With DFT-HSE06, we obtain for Cu2MgSiTe2S2 in #31 a formation energy referenced to the Pmn21 phases of MgCu2SiS4 and MgCu2SiTe4 of 56.80 meV per atom.